Compound & Space group & Case & Theory & Remark & Result \\
\hline
B31 nickel monosilicide & - & - & r2SCAN meta-GGA & - & distance from Si to its farthest first-shell neighbor 2.645 Å \\
calcium nitride hydride (Ca2NH) & P-3m1, #164 & [0001] axis strained by -3%, remaining dimensions unchanged & PBE0 & - & computed lowest direct bandgap 3.373 eV \\
GaInS2 & - & ultrathin sheet, biaxial strain ε∥ = -3% & r2SCAN meta-GGA & - & strain energy 18.57 meV/atom; average in-plane stress (tensile positive) -3.401 N/m \\
Sn2SeTe & Amm2 & +3% biaxial strain in the (001) plane & rev-vdW-DF2 & - & cell volume per atom 31.1 Å3/atom \\
As3Cd4Cu & P-6m2, #187 & at 1 gigapascals & r2SCAN meta-GGA & - & mean density of states in a window of roughly ±0.2 eV centred on EF 0.270 states/eV per atom \\
Cd3Na & Pm-3m, #221 & - & AM05 & - & lowest zone-centre optic mode frequency (negative when imaginary) 76.24 cm⁻¹ \\
Mn2STe & P21/m, #11 & under uniaxial strain of -0.8% in the [001] direction & DFT (PBE) & doubtful & mean density of states in a window of roughly ±0.2 eV centred on EF 0.092 states/eV per atom \\
antifluorite dimagnesium carbide & - & under uniaxial strain of -3.6% in the [001] direction & DFT-LDA & - & electron band mass 0.27 m_0 \\
O6Si2Sn & C2, #5 & - & DFT-LDA & - & cell volume per atom 13.4 Å3/atom \\
Li3NbO8 & I-42m, #121 & - & MACE-MPA-0 (machine-learned potential) & - & lowest zone-centre optic mode frequency (negative when imaginary) -25.40 cm⁻¹ \\
Cu3MgO4 & P-43m, #215 & - & DFT (PBE) & - & mean density of states in a window of roughly ±0.2 eV centred on EF 0.800 states/eV per atom; highest spin magnetic moment among all atomic sites 0.552 μ_B \\
MgO2Zn & R-3m, #166 & - & DFT-LDA & - & cell volume per atom 9.2 Å3/atom \\